First-principles data

According to r²SCAN, orthorhombic Al$_{2}$Cl$_{3}$F$_{3}$ [No. 69] has a mean Cl–neighbor distance (2 nearest neighbors) of 2.315 angstrom. At the GGA-PBEsol level, monoclinic Li$_{4}$H$_{8}$O$_{4}$BrCl$_{3}$ [No. 6] shows a mean Cl–neighbor distance (2 nearest neighbors) of 2.135 angstrom and a mean Br–neighbor distance (2 nearest neighbors) of 2.215 angstrom. At the r2SCAN+D3(BJ) level, orthorhombic BeBrCl [No. 46] shows a mean Cl–neighbor distance (2 nearest neighbors) of 2.025 angstrom. According to GGA-PBE, monoclinic Au$_{4}$N$_{3}$Cl$_{3}$ [No. 5] has a mean Cl–neighbor distance (2 nearest neighbors) of 2.473 angstrom. At the GGA-PBEsol level, orthorhombic Cs$_{2}$PbSnBr$_{3}$Cl$_{3}$ [No. 65] shows a mean Cl–neighbor distance (2 nearest neighbors) of 2.799 angstrom. At the r²SCAN level, orthorhombic Cs$_{2}$PbCdBrCl$_{5}$ [No. 47] shows a mean Cl–neighbor distance (2 nearest neighbors) of 2.750 angstrom. According to PBE+D3(BJ), monoclinic Be$_{2}$BrCl$_{3}$ [No. 8] has a mean Cl–neighbor distance (2 nearest neighbors) of 2.026 angstrom and a mean Br–neighbor distance (2 nearest neighbors) of 2.190 angstrom. According to r2SCAN+D3(BJ), Bi4S4ICl3 [Pm] has a mean Cl–neighbor distance (2 nearest neighbors) of 2.898 angstrom and a mean I–neighbor distance (2 nearest neighbors) of 3.188 angstrom.